Simulation summary

compound & case & functional & remark & Gibbs free energy of the product complex relative to the separated reactants at 25 °C [kJ mol⁻¹] \\
\hline
breaking of the Hf–O bond of cluster Hf(OH)3–OTi(OH)3 (model of doped or mixed HfO2) by HF with H3O⁺ in water & 3 more waters included explicitly, 1 mol dm⁻³ etchant with its components already associated, metal first takes up the new ligand & r2SCAN-D4/SMD//B3LYP-D4 & this method missed its lab check; includes the metal's uptake of water; the metal may hold too few waters; forms with a further bridge, which can be much lower, were left out & -102.1 \\
aqueous cleavage of the Si-Si bond of SiF3-SiH2CH3 (a cluster model of carbon-doped silicon) by water & model with 3 extra explicit waters, reacting associatively in pure water & DLPNO-CCSD(T)/CBS//B3LYP-D4 plus ωB97M-V/SMD solvation & this method missed its lab check; a structure keeps a stray imaginary mode & -86.5 \\